Computed values

Within r²SCAN, Mg2CuAu4Sn (space group R-3m) is found to have a formation energy of -0.31 eV per atom.
Within r2SCAN+U, Co$_{3}$Fe(PO$_{4}$)$_{4}$ (space group Pm) is found to have a m*$_{DOS}$ (electrons) of 10 m₀, a N$_{C}$ (300 K) of 8.3e+20 cm⁻³, a CB1–CB2 separation within the CBM spin channel of 0.05 eV, a ΔE from CBM to opposite-spin CBM of 0.05 eV, an effective mass of holes of 6.7 m₀ and a valence-band density-of-states effective mass of 8.8 m₀.
Within r2SCAN+U+rVV10 shifted to the HSE06 gap, CdVCl4 (space group C2/m) is found to have an energy at which direct absorption first reaches 1 per micrometre of 4.01 eV, a calculated absorption onset relative to the band gap of 0.61 eV, an energy at which direct absorption first reaches 10 per micrometre of 5.58 eV, an absorption coefficient at 589 nm from direct transitions of 0.00 per μm and an ideal PCE at 0.5 μm absorber thickness (direct transitions only) of 0.2 %.
Within r2SCAN shifted to the HSE06 gap, Ba$_{2}$CdTeO$_{6}$ (space group R$\bar{3}$) is found to have an ordinary refractive index at 589 nm of 2.02 and a refractive index along the c axis at 589 nm of 2.01.
Within r²SCAN, ScNbCo$_{2}$Sb$_{2}$ (space group Pmn2$_{1}$) is found to have an energy separation between the two highest valence bands of 0.13 eV.
Within r2SCAN+rVV10, BaCaTe2 (space group P63/mmc) is found to have a compression modulus of 36 GPa.
Ni$_{2}$MnTi$_{3}$(PO$_{4}$)$_{6}$ (space group R3) was studied in r2SCAN+U, where its n(P 3p) per atom summed over filled states equals 1.0, its centre of gravity of the occupied P 3p states with respect to the top of the valence band equals -7.14 eV, its n(O 2p) per atom summed over filled states equals 5.0 and its centre of gravity of the occupied O 2p states with respect to the top of the valence band equals -4.93 eV.
La4SnSbSe2 (space group P2/m) was studied in r2SCAN+rVV10, where its lanthanum 5d density of states at the Fermi energy per eV per lanthanum atom equals 0.43, its lanthanum 4f density of states at the Fermi energy per eV per lanthanum atom equals 0.073, its tin 5s density of states at the Fermi energy per eV per tin atom equals 0.001, its tin 5p density of states at the Fermi energy per eV per tin atom equals 0.17, its antimony 5s density of states at the Fermi energy per eV per antimony atom equals 0.001 and its antimony 5p density of states at the Fermi energy per eV per antimony atom equals 0.074.
HfTaSn (space group I4/mmm) was studied in r²SCAN, where its L* equals 76, its CIELAB a* equals 2, its yellowness (b*) equals 1 and its C* value in CIELAB color space equals 2.
Mg$_{12}$CuIn$_{3}$ (space group P4/mmm) was studied in r²SCAN, where its density of states at the Fermi level equals 0.36 per eV per atom.
Within r²SCAN, RaMnPoO$_{6}$ (space group P312) is found to have a magnetization M of 0.00 μB/atom.
Au$_{6}$Ga$_{2}$Sn (space group C2/m) was studied in r²SCAN, where its ρλ along the worst axis equals 17.4 ×10⁻¹⁶ Ω m².
La$_{2}$PbSb (space group Cmcm) was studied in r2SCAN+rVV10, where its density of states at the Fermi energy including spin-orbit interaction equals 0.54 per eV per atom.
Sc$_{5}$MnRh$_{6}$ (space group Immm) was studied in r²SCAN, where its volume equals 16.1 Å³ per atom.
Ce$_{2}$NpZrN$_{6}$ (space group P2$_{1}$/c) was studied in r²SCAN, where its mean Bader effective charge Q$_{B}$ of Ce equals 2.08 e, its mean Bader effective charge Q$_{B}$ of Np equals 2.35 e, its mean Bader effective charge Q$_{B}$ of Zr equals 2.39 e and its mean Bader effective charge Q$_{B}$ of N equals -1.48 e.
YbAg2 (space group Imma) was studied in r²SCAN, where its ytterbium 5d density of states at the Fermi energy per eV per ytterbium atom equals 0.47, its ytterbium 4f density of states at the Fermi energy per eV per ytterbium atom equals 0.76 and its silver 4d density of states at the Fermi energy per eV per silver atom equals 0.029.